1. intermetallic DyNi₃Al₉ (R32): DFT-r2SCAN enthalpy of formation -0.56 eV/atom
2. ZnCoRhO4 (P4122): DFT-r2SCAN enthalpy of formation -1.32 eV/atom
3. Be₅N₆Si₂ (C2/c): DFT-HSE06 enthalpy of formation -1.21 eV/atom
4. intermetallic MgRu (P4/mmm), no spin: DFT-r2SCAN enthalpy of formation 0.25 eV/atom
5. intermetallic V₃W (R3̄m): DFT-PBEsol enthalpy of formation -0.03 eV/atom
6. ordered Ga₀.₅Al₀.₅Te (R3m): r2SCAN+rVV10 enthalpy of formation -0.44 eV/atom
7. AsCd₂InS₂ (Imm2): DFT-HSE06 enthalpy of formation -0.60 eV/atom
8. titanium niobium carbide (TiNb₂C₃) (Immm): DFT-r2SCAN enthalpy of formation -0.78 eV/atom
9. xenotime yttrium(III) phosphate (I4₁/amd): DFT-r2SCAN enthalpy of formation -3.30 eV/atom
10. intermetallic YMg₄Cu (Cmmm): DFT-r2SCAN enthalpy of formation -0.13 eV/atom
11. Pr2Sc3S6 (C2/m): r2SCAN+rVV10 enthalpy of formation -2.27 eV/atom
12. Al₂CS (I4̄2d): DFT-r2SCAN enthalpy of formation -0.72 eV/atom
13. As₈Se₃Si₆ (P31m): r2SCAN+D4 enthalpy of formation -0.10 eV/atom
14. SeTe₃ (C2): r2SCAN+rVV10 enthalpy of formation -0.01 eV/atom
15. Sc3ZnAl7Ge (Cmcm): DFT-r2SCAN enthalpy of formation -0.46 eV/atom
16. Zn3TeO6 (R-3): DFT-r2SCAN enthalpy of formation -1.44 eV/atom
17. NbSiAs (P4/nmm): DFT-r2SCAN enthalpy of formation -0.64 eV/atom
18. sodium bismuth molybdenum oxide (NaBiMo₂O₆) (Fm3̄m): DFT-r2SCAN enthalpy of formation -1.74 eV/atom
19. magnesium titanium tantalum nitride (MgTi₂Ta₂N₆) (C2): DFT-r2SCAN enthalpy of formation -1.44 eV/atom
20. lanthanum palladium oxide (La₂Pd₂O₅) (P4₂/m): DFT-HSE06 enthalpy of formation -2.28 eV/atom
21. calcium nickel palladium oxide (Ca₂NiPdO₆) (C2/m): DFT-r2SCAN enthalpy of formation -1.75 eV/atom
22. TiGeCl6 (R3): r2SCAN+rVV10 enthalpy of formation -1.50 eV/atom
23. HNOSn (Pnma): HSE06+D3 enthalpy of formation -0.81 eV/atom
24. AsIn₃S₂ (Immm): DFT-r2SCAN enthalpy of formation -0.49 eV/atom
25. scandium titanium nitride (Sc₁₂Ti₅N₁₈) (P1̄): DFT-r2SCAN enthalpy of formation -2.05 eV/atom
26. intermetallic Mg₃Ta₃W₂Au₄ (P4/mmm): DFT-r2SCAN enthalpy of formation -0.33 eV/atom
27. intermetallic ReRuOs (P2₁/m): DFT-r2SCAN enthalpy of formation -0.09 eV/atom
28. CrO₆SbTi (P2/c): r2SCAN+U enthalpy of formation -2.37 eV/atom
29. intermetallic ZrZn (Pm3̄m): DFT-r2SCAN enthalpy of formation -0.33 eV/atom
30. AgAl₂In₄Li₅Te₁₂ (I4̄): DFT-r2SCAN enthalpy of formation -0.74 eV/atom
31. Al₅La₄O₂₄Si₂Sr₄Ta (P4̄2m): DFT-r2SCAN enthalpy of formation -3.40 eV/atom
32. Ag₈Nb₃O₁₃Sr₃Ti (P1̄): r2SCAN+rVV10 enthalpy of formation -2.25 eV/atom